Computed values

Within DFT-HSE06, Cl_S in free-standing monolayer 2H-MoS2 under 2% biaxial compressive strain (remark: a lower bound, as the guest's own compounds aren't counted; not checked against measurements) is found to have an E^f(q = 0) at the Mo-rich limit, Cl chemical potential set by gaseous Cl2 of -0.05 eV and an E^f(q = 0) at the S-rich limit, Cl chemical potential set by gaseous Cl2 of 1.39 eV.
substitutional In on the Se site in freestanding 2H-WSe2 monolayer was studied in r²SCAN+rVV10 (remark: not checked against measurements), where its E_f^0 referenced to solid indium and solid selenium equals 3.24 eV.
Within rev-vdW-DF2, Mg substituting for Sn in free-standing monolayer 1T-SnS2 (remark: a lower bound, as the guest's own compounds aren't counted; not checked against measurements) is found to have a defect formation energy in the neutral charge state, Sn-rich limit, hcp Mg reference of -0.22 eV and a defect formation energy in the neutral charge state, S-rich limit, hcp Mg reference of -1.33 eV.
H_ad–Fe_W complex, free-standing 2H-phase WS2 single layer was studied in rev-vdW-DF2 (remark: not checked against measurements), where its formation energy when neutral (from bcc Fe, H2 gas and bcc W) equals 2.98 eV.
Within DFT-HSE06, free-standing 2H-MoSe2 monolayer with an adsorbed Pd atom (remark: a hybrid suits the metal reservoir poorly; not checked against measurements) is found to have a ΔHf(q = 0) vs fcc Pd of 1.43 eV.
(Re_MoV_Te) pair in suspended monolayer 2H-MoTe2 was studied in DFT-HSE06 (remark: a hybrid suits the metal reservoir poorly; not checked against measurements), where its formation energy when neutral (from hcp Re, bcc Mo and solid Te) equals 3.48 eV.
Cr on Zr's site in free-standing monolayer 1T-ZrSe2 was studied in rev-vdW-DF2 (remark: depends on the cell's size; not checked against measurements), where its formation energy when neutral (from bcc Cr and hcp Zr) equals 3.10 eV.
H on Se's site in free-standing monolayer InSe was studied in rev-vdW-DF2 (remark: a lower bound, as the guest's own compounds aren't counted; not checked against measurements), where its E^f(q = 0) at the In-rich limit, H chemical potential set by gaseous H2 equals 1.71 eV and its E^f(q = 0) at the Se-rich limit, H chemical potential set by gaseous H2 equals 2.60 eV.